Calculated properties

β-ZrF4(-111) slab, reaction Zr* + F* + SiI4(g) → ZrI* + SiFI3(g) at a top Zr atom (originally bonded to 6 F), 1.80 nm² surface cell by ωB97M-V//r2SCAN+rVV10 (remark: not checked against measurements) => reaction energy of the ligand's uptake -0.11 eV
BN in F-43m, coherent twin boundary on (111), a rotation twin, under 2% compressive biaxial strain in the plane, repeated every 36 Å by HSE06 on r2SCAN geometries (remark: not checked against measurements) => theoretical band gap without the fault 5.782 eV
Mg-Si co-doped wurtzite GaN with 16.7% Mg and 16.7% Si on the cation sites, (0001) film, 0% epitaxial strain, one Ga32Mg8Si8N48 SQS supercell by r2SCAN+rVV10 => effective coordination number of N 3.7, mean bond length of N 1.904 Å
clean strained Si(001)-(2×1), ε∥ = −1.5%, reaction Pb (adatom) + Si (top layer) → Pb (top layer) + Si (adatom) (incorporation of an adatom), 2.29 nm² surface cell by rev-vdW-DF2//r2SCAN+rVV10 (remark: not checked against measurements) => incorporation energy (negative if favourable) 0.38 eV
(21-33) twin boundary in hcp Zr by RPBE (remark: not checked against measurements; may depend on the cell's size) => work of separation 2.59 J/m²
aqueous [Cd(C3H4N2)(OH)(H2O)4]⁺, octahedral, singlet, ligand bound by 1 ring N, protonated at ring N; ligand, in any protonation state: imidazole by ωB97M-V/SMD//B3LYP-D4 with no outer waters => Wiberg bond order from Cd to the ligand's ring N 0.19, Wiberg bond order from Cd to hydroxide 0.26, lowest Wiberg bond order from Cd to water 0.06, highest Wiberg bond order from Cd to water 0.07
fully dehydroxylated, siloxane-bridged α-quartz SiO2(0001) following uptake of 0.7 HBr/nm² on the clean surface, 1.44 nm² surface cell by RPBE//r2SCAN+rVV10 (remark: a rebuilt layer, which a real surface needn't reach) => shift of the vacuum level from the unmodified surface (against the potential deep in the slab) -0.15 eV
Au ad-cluster of 2 atoms on Cu(100), lowest in energy among the flat-lying isomers by r2SCAN+rVV10 => shortest Au-Au distance within the cluster 2.76 Å, shortest distance to a surface Cu atom 2.52 Å, net Bader charge on the cluster -0.70 e, net Hirshfeld spin moment on the cluster 0.0 μB, adhesion energy against the free cluster frozen in this shape (positive if bound) 5.58 eV
cubic BAs in F-43m, P on B's site, neutral by HSE06 (partly with r2SCAN force constants) + T-matrix and Boltzmann transport (remark: the same calculation in r2SCAN missed its lab check; rough, as its electronic state depends on the k-points; the force constants are rough) => threshold defect concentration (lowering the lattice thermal conductivity at 300 K by 10%) 3.7e+17 cm⁻³, threshold defect concentration (lowering the lattice thermal conductivity at 300 K by 50%) 3.8e+18 cm⁻³
bare TiN(100), tricarbonyl(trimethylenemethane)ruthenium adsorbed on a full inhibitor layer of butanethiol (bound by BuSH → C4H9S* + ½ H2; 5.6 per nm²), less one molecule per cell,, 1.78 nm² cell, gas at 10 Pa by transition-state theory on optB88-vdW//r2SCAN+rVV10 (remark: not checked against measurements; the reference layer relaxed to a lower form; with estimated vibrations) => log10 of the equilibrium fractional coverage by the intact molecule, ignoring reactions (250 °C) -8.7
LuRu in Pm-3m by RPBE (remark: not checked against measurements) => product ρλ of resistivity and mean free path (constant mean free path) 6.93 ×10⁻¹⁶ Ω m²
gaseous Al(CF3), name: (trifluoromethyl)aluminium by ωB97M-V//ωB97X-D3(BJ) => change in the cation's energy on relaxing from the neutral's geometry -0.39 eV, change in the anion's energy on relaxing from the neutral's geometry -0.08 eV
Mo(110), with half a layer of O in threefold hollows (2×1), C atom (bonded to N and 2 C; one of 2 alike) of intact adsorbed benzotriazole, coverage 0.89 per nm² by RPBE ΔSCF on r2SCAN+rVV10 geometries (remark: its lab check passed, but had no case like this) => core-level C 1s binding energy (from the Fermi level, calibrated to one measured line) 285.59 eV
Lu-doped wurtzite GaN with Lu on 50% of cation sites, no applied stress, one SQS realization with cell contents Ga24Lu24N48 by DFT (r2SCAN) (remark: not checked against measurements) => electromechanical coupling kt² 19.9 %
a-In-Zn-O (cation ratio In:Zn = 1:1), O atom (of a hydroxyl; neighbours Zn at 2.08 Å (which has 4 O), Zn at 2.08 Å (4 O), Zn at 2.23 Å (4 O); H at 0.971 Å; 0.97 Å from the defect) at interstitial H (charge +1; as a hydroxyl; nearest metals Zn at 2.5 Å, Zn at 2.6 Å, Zn at 2.6 Å, Zn at 2.7 Å and Zn at 2.7 Å) by HSE06 on r2SCAN geometries (remark: such values missed their lab check; a learned potential made the glass; the structure isn't a minimum in HSE06; includes a lasting rearrangement of the glass) => quadrupole coupling C_Q of ¹⁷O -5.73 MHz, field-gradient asymmetry η 0.38
2H-WS2 (P63/mmc) with Nb on 4.17% of the W sites (7.7×10²⁰ cm⁻³), bulk layered crystal, periodic array of neutral dopants, at the undoped r2SCAN+rVV10 lattice by r2SCAN on r2SCAN+rVV10 geometries (remark: not checked against measurements) => change from spin-orbit coupling in the Fermi level's depth in the band (undoped host with as many holes in rigid bands) -0.001 eV